Computed values

1. Sr2InN (Cmcm, no. 63): r2SCAN+rVV10, for the best-conducting or the mean polarisation (remark: above a zero of ε1 at 0.34 eV that is too damped to count) energy of the lowest plasmon for the best-conducting or the mean polarisation 7.48 eV
2. LiVWO6 (R3, no. 146): r2SCAN+rVV10 density 5.81 g/cm³, energy above competing phases 36 meV/atom, cohesive energy 5.98 eV/atom
3. LiRh2Si2 (I4/mmm, no. 139): r²SCAN volume 15 Å³ per atom
4. Li3(OH)2I (Pmmn, no. 59): HSE calculated least direct gap 4.49 eV
5. ThPtP (P-6m2, no. 187), element: Pt: r2SCAN, with a core hole mean Pt 4f7/2 binding energy with a core hole 72.61 eV, range of the Pt 4f7/2 binding energies over the sites 0.00 eV
6. La2Ir3Si (R-3m, no. 166): r²SCAN formation energy -0.9 eV per atom
7. scandium oxyiodide (Pmmn, no. 59): r2SCAN, of the electrons alone birefringence 0.354, refractive index 2.122
8. kyawthuite (bismuth antimonate): Boltzmann equation in PBEsol mean lattice thermal conductivity in PBEsol at 300 K 6.39 W/(m K)
9. LiMgPt2Sb2 (R3m, no. 160): r²SCAN share of sunlight that a flat surface absorbs 29 %, plasmonic quality −ε1/ε2 at 633 nm 2.80, reflectance at 633 nm 81 %, transmittance of daylight through a film 10 nm thick 71 %
10. Hg3PbBi4 (Im-3m, no. 229): GGA-PBE magnetic moment 0.0 μB per atom
11. LiCl (Pm-3n): r²SCAN depth of absorption at 30.4 nm by TDDFT 519.8 nm, depth of absorption at 58.4 nm by TDDFT 23.5 nm, reflectance at 30.4 nm by TDDFT 0.11 %, reflectance at 58.4 nm by TDDFT 2.5 %, depth of absorption at 30.4 nm over that at 58.4 nm 22.1
12. Li2ZnGeS4 (Pmn21, no. 31): r2SCAN with independent particles and HSE06's gap, where absorption reaches 1 per μm photon energy at which absorption reaches 1 per μm 3.53 eV
13. Zr2CoIrBi2 (P-4m2, no. 115): r2SCAN+rVV10 formation energy -0.6 eV per atom
14. MgIr3Al2 (Cmmm, no. 65): r²SCAN phonon-limited resistivity at 300 K 2 μΩ cm
15. LaBi3S6 (Pmn21, no. 31): HSE calculated least direct gap 2.06 eV, calculated band gap with spin-orbit coupling 1.43 eV
16. PbSi3O8 (Immm, no. 71): r²SCAN volume 9 Å³ per atom
17. Ag2HgTiS4 (I-4, no. 82): HSE calculated least direct gap 2.17 eV, calculated band gap with spin-orbit coupling 1.65 eV
18. NaSbP2Se6 (P21, no. 4): r²SCAN formation energy -0.4 eV per atom
19. 6R-lead iodide, carriers: holes: PBEsol, with HSE06's band energies acoustic phonons' share of the holes' resistance, to the nearest 5% 5 %, holes' density-of-states mass on HSE06's bands 0.61 mₑ
20. CsSrBiO3 (P3): r²SCAN magnetic moment 0.0 μB per atom
21. BaPd (Pm-3m, no. 221): r²SCAN density 6.98 g/cm³, energy above competing phases 78 meV/atom, cohesive energy 3.58 eV/atom, states at Fermi level 0.06 per eV per atom
22. RaMoO4 (I41/amd): r²SCAN formation energy -2.7 eV per atom
23. Hg3Sb2OF6 (C2, no. 5): r²SCAN magnetic moment 0.0 μB per atom
24. KCrMoS4 (Pm, no. 6): r2SCAN+rVV10 largest atomic moment 2.48 μB, magnetisation 0.00 T